Computed values

Task: estimate the r²SCAN result for Co4Fe7Ga(001) [P-1].
Answer: r²SCAN ΔE_ads(H) -0.71 eV, r²SCAN ΔE_ads(S) -2.42 eV and difference in adsorption energies (H minus S) at the r²SCAN level 1.71 eV

Task: estimate the r²SCAN result for interstitial Be in Ni2Pd [I4/mmm].
Answer: binding energy of a single interstitial Be atom -0.81 eV, ΔV on adding one Be atom 10.9 Å3 and Be-induced change in net cell magnetic moment (one atom added) -0.02 μ_B

Task: estimate the the study of a defect (r2SCAN, along one configuration coordinate) result for Sb_Si in monoclinic Cu2S3Si [Cc].
Answer: FWHM of the defect emission band at room temperature 0.30 eV and defect Huang-Rhys factor S 7.8

Q: What does r²SCAN give for the (100) surface of KMgAsO4 [P21]?
A: The surface energy is 0.44 J/m2.

Q: What does the study of a defect (r2SCAN+rVV10, against HSE06's band edges) give for Zn_Ga in As3Ga2In [Cc]?
A: The defect formation energy at mid-gap under the most favorable growth conditions is -0.03 eV.

Q: What does r²SCAN give for Ba24O36WZr5 [P-3] (remark: the magnetic order is undecided)?
A: The maximum local moment m_max is 0.77 μ_B, the spontaneous magnetization is 0.02 T and the lowest energy among non-FM spin configurations, referenced to FM is 0.0 meV per magnetic atom.

Task: estimate the rev-vdW-DF2 result for InSiSe3 [P-31m].
Answer: heat of formation -0.48 eV/atom

Task: estimate the HSE06 result for GeSb2Se4 [R3m].
Answer: computed minimum direct band gap 0.32 eV

Task: estimate the r²SCAN result for MoNb [Cmmm].
Answer: mass density 9.41 g cm⁻³, ΔE vs. competing phases 49 meV atom⁻¹, cohesive energy of the solid 6.09 eV/atom and DOS at the Fermi level 0.59 per eV per atom

Q: What does r²SCAN give for GeO18W6 [Amm2]?
A: The heat of formation is -2.19 eV/atom.

Q: What does rev-vdW-DF2 give for Ge3Se2Te [P3m1]?
A: The cell volume per atom is 24.5 Å^3/atom.

Task: estimate the r²SCAN result for Er3InS6 [Cmc21].
Answer: shear modulus 34 GPa and Young modulus 87 GPa

Task: estimate the r2SCAN+rVV10 result for chalcopyrite AgAlS2 [I-42d].
Answer: mass density 3.94 g cm⁻³, ΔE vs. competing phases -61 meV atom⁻¹ and cohesive energy of the solid 4.17 eV/atom
In the lab, AgAlS2 (I-42d) shows a density of 3.94 g/cm³ (chalcopyrite).

Q: What does r²SCAN give for CaCoTi(PO4)3 [R3c]?
A: The heat of formation is -2.57 eV/atom.

Task: estimate the G₀W₀@r2SCAN result for K2NiF4-type Ba2O4Sn.
Answer: bandgap calculated with G0W0 4.80 eV

Task: estimate the r2SCAN+rVV10 result for Ge2SbTe4 [C2/m].
Answer: cell volume per atom 30.1 Å^3/atom

Q: What does r2SCAN, against HSE06's band edges give for Pt_Ga in ordered In0.25Ga0.75N [Cm]?
A: The donor ionization energy ΔED from the conduction band edge is 1.06 eV, the acceptor energy level EA measured from the top of the valence band is 1.86 eV and the deepest defect energy level (above the VBM or below the CBM, whichever is closer) is 1.06 eV.

Q: What does r²SCAN give for the (100) surface of Mn2Pd7Sn3 [I4/mmm]?
A: The vacuum work function is 4.57 eV.

Q: What does r2SCAN+rVV10 give for Ag2GeS2Te [Cc]?
A: The heat of formation is -0.21 eV/atom.

Q: What does HSE06, as a correction to r2SCAN+rVV10 give for the (001) surface of TiSn2O4 [P42/mbc] (remark: about 0.6 eV less on a face of like energy)?
A: The IP_HSE06 is 5.54 eV and the EA (HSE06) is 3.62 eV.

Task: estimate the r2SCAN+rVV10 result for As2Cd [P-3m1].
Answer: cell volume per atom 21.6 Å^3/atom

Q: What does r2SCAN+rVV10 give for the (100) surface of Er2MgSe4 [Fd-3m] (remark: 4f levels left out)?
A: The electron affinity at the semilocal level is 3.90 eV and the ionization potential (semilocal DFT) is 5.70 eV.

Task: estimate the r²SCAN result for Cd2InLiS4 [Cm].
Answer: shear modulus 17 GPa and Young modulus 46 GPa

Task: estimate the r²SCAN result for EuPr [P-6m2].
Answer: cell volume per atom 38.2 Å^3/atom

Q: What does r2SCAN+rVV10, against HSE06's band edges give for Bi_Se in 2H-Se2W [P63/mmc]?
A: The acceptor energy level EA measured from the top of the valence band is 0.30 eV and the deepest defect energy level (above the VBM or below the CBM, whichever is closer) is 0.30 eV.

Q: What does r2SCAN+rVV10 give for MgHg2Te3 [Cc]?
A: The bulk modulus B is 41 GPa.

Task: estimate the r²SCAN result for the (111) surface of alpha-Ta5Si3 [I4/mcm].
Answer: surface energy 2.52 J/m2

Q: What does HSE06 with spin-orbit coupling give for Cd2SeTe2Zn [Cmc21]?
A: The spin splitting at the bottom of the conduction band with the HSE06 hybrid functional is 0.000 meV, the linear spin-splitting coefficient at the conduction band minimum (HSE06) is 0.04 eV Å, the Rashba character of the spin texture around the conduction band minimum in HSE06 is 0.00 %, the valley splitting energy at the top of the valence band with the HSE06 hybrid functional is 0.000 meV and the offset of the smallest direct gap above the band gap from the HSE06 hybrid functional with spin-orbit interaction is 0.00 eV.

Task: estimate the HSE06 result for La10Bi8O27 [P1].
Answer: cell volume per atom 18.2 Å^3/atom

Task: estimate the PBEsol result for InLa5Se4 [I4/m].
Answer: cell volume per atom 28.6 Å^3/atom

Q: What does r2SCAN, against HSE06's band edges give for H_i in BiO4Ta [Pnna]?
A: The donor ionization energy ΔED from the conduction band edge is 0.93 eV, the acceptor energy level EA measured from the top of the valence band is 3.52 eV, the deepest defect energy level (above the VBM or below the CBM, whichever is closer) is 0.93 eV and the defect formation energy of the +1 hydrogen interstitial at the valence band edge with respect to gaseous H2 is -2.04 eV.

Task: estimate the r2SCAN+rVV10 result for NNbO [I41md].
Answer: heat of formation -1.94 eV/atom